Simulation summary

Within SOGGA, a (100)-cut slab of BaIn3Bi (film thickness ~7 Å) (remark: doubtful) is found to have a DOS near E_F (about ±0.2 eV) of 0.523 states/eV per atom.
Within PBEsol, TiNb4C4(001) (I4/m) (6.7 Å thick film) (remark: doubtful) is found to have a DOS near E_F (about ±0.2 eV) of 0.394 states/eV per atom.
Within HISS, a (100)-cut slab of Zr2Co2Sn (ca. 11 Å thick, in the ordered crystal's own setting) is found to have a DOS near E_F (about ±0.2 eV) of 0.342 states/eV per atom.
Within GAM, Ti5WRu6(001) (Immm) (19.4 Å thick film) is found to have a DOS near E_F (about ±0.2 eV) of 0.608 states/eV per atom.
Within PBEsol, a (10-11) film of Ta6Al7 (about 13 Å thick, with Si for the outermost Al) is found to have a DOS near E_F (about ±0.2 eV) of 0.620 states/eV per atom.
Hf2ZrC3(110) (I4/mmm) (6.9 Å thick film) was studied in vdW-DF3-opt2, where its DOS near E_F (about ±0.2 eV) equals 0.178 states/eV per atom.
Within r2SCAN, the (10-10) surface of Ti5Ru (P63/mmc) (14.1 Å film) is found to have a DOS near E_F (about ±0.2 eV) of 1.355 states/eV per atom.
Within HSE06, a (10-11)-cut slab of HfB2 (hafnium diboride) (approx. thickness 15 Å, Zr instead of the outermost Hf) is found to have a DOS near E_F (about ±0.2 eV) of 0.140 states/eV per atom.
Within HSE06, HfZr2CN2(110) (I4/mmm) (9.1 Å thick film) is found to have a DOS near E_F (about ±0.2 eV) of 0.171 states/eV per atom.
Within WC, Mg6Pt2Ag(10-10) (P-3m1) (11.9 Å thick film) is found to have a DOS near E_F (about ±0.2 eV) of 0.357 states/eV per atom.
LaPdAuIn(11-20) (R3m) (4.7 Å thick film) was studied in HSE06, where its DOS near E_F (about ±0.2 eV) equals 0.291 states/eV per atom.
β-diniobium carbide(11-20) (5.4 Å thick film) was studied in GAM, where its DOS near E_F (about ±0.2 eV) equals 1.060 states/eV per atom.
Within LDA, ScRu4Sn6(001) (I-42m) (14.6 Å thick film) is found to have a DOS near E_F (about ±0.2 eV) of 0.515 states/eV per atom.
Within LDA, Ba2Rh2Zn (R-3m) is found to have a DOS near E_F (about ±0.2 eV) of 0.774 states/eV per atom.
AuCu2(001) (I4_1/amd) (5.7 Å thick film) was studied in r2SCAN+rVV10+SOC, where its DOS near E_F (about ±0.2 eV) equals 0.340 states/eV per atom.
Within PBEsol, Zr2B (R3m) is found to have a DOS near E_F (about ±0.2 eV) of 0.803 states/eV per atom.